Computed values

| Crystal | Symmetry | Case | Theory | Remark | Result |
|---|---|---|---|---|---|
| Ge-doped InGaZnO4 (R3m, 11.1% of Zn sites substituted, 1.4×10²¹ cm⁻³) | - | non-SOC calculation, crystal with distinct Ga and Zn layers, ordered array of charge-neutral dopants, local symmetry Cs, undoped lattice constants from r2SCAN | HSE06 on r²SCAN geometries | not checked against measurements | shift of the lowest VBM sublevel (doped − undoped) -0.602 eV; lowest-sublevel spectral weight of the split valence band edge Ev 9 %; ΔE on doping of the 2nd-lowest split VBM level -0.156 eV; spectral weight carried by the second-lowest component of the split valence band maximum 64 % |
| O vacancy with added N near the interface of nitrided SiO2 on the polar faces of 4H-SiC | - | nitrided SiO2/4H-SiC(0001) Si-face interface 1, 0.9 Å into the amorphous SiO2 | HISS | one site in one model; not checked against measurements | binding energy of N relative to a free N atom (positive if bound), charge state 0 before and after binding 5.13 eV; energy gain on capture of a neutral N atom from vacuum (Fermi level at the centre of the 4H-SiC gap, positive if exothermic) 5.19 eV; N binding energy relative to the gas-phase atom (positive when bound, electron chemical potential at the 4H-SiC CBM) 7.02 eV |
| α-quartz silicon(IV) oxide | - | N substitutional on O complexed with a Zr substitutional on Si, charge +2, spin 1/2, about C1 symmetry, nucleus: O with 2 Si at 1.58 to 1.61 Å, 3.45 Å from the atom with the most spin | PBEsol on HSE06 geometries | - | isotropic hyperfine interaction with the oxygen-17 nucleus -1.35 MHz; ¹⁷O anisotropic hfi parameter (A∥ − a)/2 -3.78 MHz; ¹⁷O quadrupole coupling constant -4.86 MHz; spin density integrated over the atom's Voronoi cell 0.021 electrons |
| beta-gallium sesquioxide | C2/m | Rh substitutional on Ga, on Ga bonded to 6 O at 2.00 Å on average, magnetization 1 μB per cell at charge +1 and 0 μB per cell at charge 0 | HISS | such values missed their lab check | lattice relaxation energy in charge state +1, starting from the relaxed structure of charge state 0 0.82 eV; electron–phonon coupling strength (Huang–Rhys factor) in charge state +1, from the geometry of charge state 0 13; effective harmonic phonon energy of the q = +1 potential energy curve in the +1/0 configuration coordinate diagram 55 meV; lattice relaxation energy in charge state 0, starting from the relaxed structure of charge state +1 0.84 eV; electron–phonon coupling strength (Huang–Rhys factor) in charge state 0, from the geometry of charge state +1 14; effective harmonic phonon energy of the q = 0 potential energy curve in the +1/0 configuration coordinate diagram 55 meV |
| gaseous TaCl3(NEtMe) | - | name: trichloro(ethylmethylamido)tantalum | G0W0@ωB97X-D3(BJ)//ωB97X-D3(BJ) | not checked against measurements | binding energy of occupied level 1, counted from the highest, with levels of like energy grouped 6.9 eV; binding energy of occupied level 2, counted from the highest, with levels of like energy grouped 9.6 eV; binding energy of occupied level 3, counted from the highest, with levels of like energy grouped 11.4 eV; binding energy of occupied level 4, counted from the highest, with levels of like energy grouped 11.6 eV; binding energy of occupied level 5, counted from the highest, with levels of like energy grouped 11.9 eV; binding energy of occupied level 6, counted from the highest, with levels of like energy grouped 12.3 eV |
| the reaction H2* → 2 H* on Ir(211) precovered with 9.1 O per nm² | - | 1.09 nm² cell | harmonic transition-state theory on RPBE//rev-vdW-DF2 | a pose with a barely broken bond is lower; an adsorbed state may be short-lived; the layer has a lower arrangement that the search missed; the search may have missed a lower arrangement of the layer; the saddle is mainly another motion than the bond's breaking | log10 of the forward rate coefficient in s⁻¹ at 200 °C 7.8; log10 of the forward rate coefficient in s⁻¹ at 300 °C 8.5; log10 of the forward rate coefficient in s⁻¹ at 400 °C 8.9 |
| RuOF4* → RuOF3* + F* on Ru(0001) precovered with 5.9 CH3/nm² | - | surface cell area 1.02 nm² | harmonic transition-state theory on RPBE//rev-vdW-DF2 | the saddle has no imaginary mode on a rigid slab; any barrier to entering the layer is left out; may be too fast, as any rise to the separated fragments isn't counted | common logarithm of the reaction probability per surface collision from the gas phase at 300 °C, layer blocking not included 0.0 |
| single Ta atom adsorbed on the Pt(111) surface at a biaxial tensile strain of 1.5% | - | - | GGA-PBEsol | not checked against measurements | Ed (hopping, easiest direction) 0.348 eV |
| BMe3 adsorbed on bare monoclinic ZrO2(-111) | - | adsorbed without dissociation, 0.75/nm² | ωB97M-V//r²SCAN+rVV10 | not checked against measurements | adsorption energy, negative when adsorption is favourable -1.47 eV |
| 2H-MoTe2 (P63/mmc) with Ta on 12.5% of the Mo sites (1.6×10²¹ cm⁻³) | - | bulk layered crystal, periodic array of neutral dopants, at the undoped r2SCAN+rVV10 lattice, no spin-orbit coupling | TASK on r²SCAN+rVV10 geometries | not checked against measurements | Ev(minority spin) − Ev(majority spin) 0.066 eV |
| O vacancy close to the Si(110)/SiO2 interface | - | 2.6 Å from interface 2 on the amorphous SiO2 side, bonded to 2 Si atoms, EF at the valence-band top of Si, relative to molecular O2 | r2SCAN meta-GGA | one site in one model; its rebonding leaves an atom further out short of a bond; not checked against measurements | formation energy of the defect with charge q = +2 6.40 eV |
| hydroxylated hexagonal La2O3(0001), with 10.0 OH per nm² | - | C atom (in C9H24N3Zr; bonded to 2 H, N and C; one of 3 alike) of the adsorbed product of the step O-H* + Zr(NEtMe)4 → O-Zr(NEtMe)3* + HNEtMe, coverage 0.83 per nm² | HSE06 ΔSCF on r²SCAN+rVV10 geometries | its lab check passed, but had no case like this; one of several forms of this termination; the surface is metastable, as it has a lower form; the product may have lower forms; a little less sure, as it converged slowly | C 1s core ionization energy (relative to the vacuum level of the surface with no adsorbate, calibrated using one experimental peak) 289.48 eV |
| diamond cubic Si | Fd-3m | interstitial Pd, neutral | HSE06 (partly with r²SCAN force constants) + T-matrix | not checked against measurements; rough, as an atom is too loosely held to be harmonic | f_res,min from the phonon scattering phase shifts, sharp or broad resonance 1.1 THz |
| NH2 adsorbed on (112)-oriented, Si-terminated tetragonal WSi2 after predeposition of 14.5 Si atoms per nm² | - | surface cell area 1.24 nm² | rev-vdW-DF2 | the search may have missed a lower arrangement of the layer | shortest N-Si distance (adsorbate N, surface Si) 1.73 angstrom; nitrogen–hydrogen bond length in the adsorbate 1.02 angstrom |
| AlN(0001) with 0.75 F per top-layer Al atom | - | surface Al atom (bonded to 3 N, and to O of the adsorbate; 1.8 Å below the adsorbate-free surface's top heavy atom; Al-N 1.86 to 1.88 Å, Al-adsorbate O 1.93 Å) beside intact adsorbed acetylacetone (enol), adsorbed at a surface density of 1.00 × 10¹⁴ per cm² | PBEsol ΔSCF on r²SCAN+rVV10 geometries | its lab check passed, but had no case like this; the slab has an unscreened polarization field; the slab's own field lowers the top's lines by roughly 0.55 eV against the substrate's; a bond of the surface opens | ΔBE(Al 2p3/2) vs. the substrate peak 0.43 eV |
| gaseous HfCl4(NCMe) | - | name: (acetonitrile)tetrachlorohafnium | B2GP-PLYP-D3(BJ)//ωB97X-D3(BJ) | not checked against measurements; the ion may have a lower form | adiabatic electron affinity EA_ad (anion undergoes rearrangement) 1.22 eV |
| reaction CoCp(CO)2* → Co(cyclo[CCHCHCHCH])(CO)2* + H* on Co/Si-terminated CoSi2(110) | - | - | harmonic transition-state theory on rev-vdW-DF2 | this method missed its lab check on barriers; it probably has a faster way to split | log10 of the forward rate coefficient in s⁻¹ at 200 °C 4.6; log10 of the forward rate coefficient in s⁻¹ at 300 °C 6.2; log10 of the forward rate coefficient in s⁻¹ at 400 °C 7.3; log10 of the site-normalized backward rate constant in s⁻¹ at unit coverages, 300 °C 1.9; log10 of the reactive sticking coefficient at 300 °C 0.0 |
| bare Mo(110) | - | band of the in-plane vibration of H bonded to three Mo (the 2nd highest in wavenumber of 3 such; 3 modes per cell) at the reacting site after the step SiH2* → SiH* + H* (earlier: SiH4 dissociates at its bond to H, then the fragment gives H to the face), 1.1 nm² cell | r²SCAN+rVV10 | such values missed their lab check in r2SCAN+rVV10; the product may have lower forms | lowest harmonic frequency in the band 838 1/cm; position of the band's highest-lying mode in the harmonic approximation 859 1/cm |
| reaction SiH2I2* → SiH2I* + I* on Si-terminated IrSi(011) (axes b < a < c) precovered with 7.6 Si per nm² | - | surface cell area 1.57 nm² | harmonic transition-state theory on rev-vdW-DF2 | this method missed its lab check on clean surfaces' barriers; DFT didn't follow the whole path | log10 of the forward rate coefficient in s⁻¹ at 200 °C 11.4; log10 of the forward rate coefficient in s⁻¹ at 300 °C 11.6; log10 of the forward rate coefficient in s⁻¹ at 400 °C 11.7; log10 of the reactive sticking coefficient at 300 °C -0.5 |
| 5-atom Ti cluster on bare distorted cubic TaN(100) | - | minimum-energy configuration found, non-reacted with the surface | r²SCAN+rVV10 | this method missed its lab check; the intact adatom is only metastable; a larger cell may hold a lower, longer shape; rests on an intact structure that is metastable against reacting with the surface; the slab's magnetism may be an artefact; a soft, vacancy-free slab, unlike the real crystal | energy gain per atom on clustering of isolated adatoms (positive if clustering is favourable) 0.89 eV; E_detach (one atom to an isolated adatom) 0.98 eV |
| elementary step *SiOC(CH3)(CHC(CH3)(O)) → *acac + *Si over Rh(100) | - | acac: acetylacetonate | rev-vdW-DF2 | this method missed its lab check; the barrier may be too low, as DFT didn't follow the whole path | ETS − EIS, with the adsorbed reactant as initial state 0.50 eV |
| hydroxylated (-111) surface of monoclinic HfO2 with 2.3 terminal and 2.3 bridging OH groups per nm² | - | C atom (in C4H11O3Si; bonded to 3 H and C; one of 2 alike) of the adsorbed product of the step O-Si(OEt)3* + H2O → O-Si(OH)(OEt)2* + EtOH (earlier: Si(OEt)4 binds at O-H and loses OEt as EtOH), adsorbed at a surface density of 0.76 × 10¹⁴ per cm² | PBEsol ΔSCF on r²SCAN+rVV10 geometries | its lab check passed, but had no case like this; the product may have lower forms | C 1s core ionization energy (relative to the vacuum level of the surface with no adsorbate, calibrated using one experimental peak) 289.68 eV |
| clean RuO2(110) surface | - | ordered monolayer of the amine C18H39N (R-NH2 → RNH2*, R = octadecyl) | BEEF-vdW on rev-vdW-DF2 geometries | this kind of calculation missed its lab check; r2SCAN+rVV10's magnetism here may be an artefact; at one density or more, without spin, though the layer may be magnetic | optimal packing density among 2.55, 3.4 and 5.1 (lowest energy per molecule) 2.55 molecules/nm² |
| single Au adatom at a close-packed step of fcc Co(100) | - | - | transition-state theory on r²SCAN+rVV10 with RPBE's prefactor | this method missed its lab check on barriers | hop-over (roll-over) step-descent rate per path at 25 °C 970 s⁻¹; hop-over (roll-over) step-descent rate per path at 100 °C 67000 s⁻¹; hop-over (roll-over) step-descent rate per path at 250 °C 8.3e+06 s⁻¹; hop-over (roll-over) step-descent rate per path at 400 °C 1.2e+08 s⁻¹ |
| non-polar orthorhombic (Pbcn) HfO2 with La on 3.12% of the cation sites and P on 3.12% of the cation sites | - | stress-free, one quasi-random Hf30LaPO64 cell | r2SCAN meta-GGA | not checked against measurements | smallest pseudocubic lattice constant 4.938 angstrom; intermediate pseudocubic lattice parameter 5.228 angstrom; largest pseudocubic lattice parameter 5.749 angstrom |
| alpha-Al2O3 | R-3c | Mn on Al's site, net spin 3 μB at charge +1 and 4 μB at charge 0 | HSE06 hybrid DFT | the carrier changes its orbital on the way; such barriers missed their lab check, and real ones can be far lower | Eb,p (classical, CC diagram, q = 0 before capture) 0.37 eV; Eb (Marcus), hole capture, q = 0 0.25 eV |
| (111) surface of aluminum, initially bare, with 7.3 hydrogen atoms added per square nanometer | - | recoil ejection of AlH from the surface, outward normal recoil of the whole AlH group, 2 Al-Al and 3 Al-H bonds to the surface, Al 1.58 Å below the highest atom, 0.83 nm² cell at 0 K | RPBE on r²SCAN geometries | the same calculation in r2SCAN missed its lab check on differences between elements' cohesive energies | frozen-geometry removal energy E_rem of neutral AlH 4.09 eV |
| V_O near the interfaces of SiO2 on polar-terminated Al0.25Ga0.75N | - | 1.1 Å into the amorphous SiO2 from interface 2, the N face, (000-1), of Al0.25Ga0.75N against SiO2, total charge +1, reaction: Si-H-Si → Si-Si + H on a nearby anion | r²SCAN + transition-state theory with a kT/h prefactor | one path at one site in one model; not checked against measurements | decadic logarithm of the forward rate constant in 1/s, corrected for zero-point energy, at 125 °C -20.9; decadic logarithm of the forward rate constant in 1/s, corrected for zero-point energy, at 400 °C -6.8; log10 k_−1 (k_−1 in s⁻¹, reverse step, ZPE-corrected) at 125 °C -4.1; log10 k_−1 (k_−1 in s⁻¹, reverse step, ZPE-corrected) at 400 °C 3.1 |
| beta-trisilicon tetranitride | - | Sr substitutional on Si, q = -2, Sr relaxed into a vacancy–Sr_i-like complex, phonon–electron scattering omitted, n_def = 1 × 10^20 cm^-3 | PBEsol (partly with r²SCAN force constants) + T-matrix and Boltzmann transport | the same calculation in r2SCAN missed its lab check on dopants that give free carriers; the defect's scattering is probably a little low; this method makes the pure crystal's conductivity far too high | average rate of phonon scattering by defects at 2 THz 5.3 ns⁻¹; average rate of phonon scattering by defects at 3 THz 55 ns⁻¹; average rate of phonon scattering by defects at 4 THz 110 ns⁻¹; average rate of phonon scattering by defects at 6 THz 190 ns⁻¹; average rate of phonon scattering by defects at 8 THz 240 ns⁻¹; average rate of phonon scattering by defects at 12 THz 200 ns⁻¹ |
| reaction Ni(tmeda)Cl* → Ni(tmeda)* + Cl* on Ni(111) | - | tmeda: tetramethylethylenediamine | rev-vdW-DF2 | this method puts whole depositions too far uphill | ΔE_rxn (species adsorbed separately) -0.17 eV |
| GaAs(110) surface carrying 8.9 adsorbed chlorine atoms per nm², with no adsorbates beforehand | - | 1.35 nm² surface cell | RPBE//r²SCAN+rVV10 | a rebuilt layer, which a real surface needn't reach; r2SCAN+rVV10 missed its lab check on level shifts | vacuum level shift relative to the unmodified surface, referenced to the electrostatic potential deep in the slab 1.35 eV |
| amorphous ZrO2/amorphous Al2O3 heterostructure | - | O atom (bonded to 1 H at 0.97 Å and 3 Zr at 2.18 to 2.31 Å; bonded to the added H; 4.0 Å into the amorphous ZrO2 from the interface) at interstitial H (charge +1; 4.1 Å into the amorphous ZrO2 from the interface) in a stack | HSE06 ΔSCF | atoms' shifts narrowly missed their lab check; one small model of the interface | oxygen 1s binding energy minus its average over the interior of the amorphous ZrO2 lacking the defect 2.14 eV |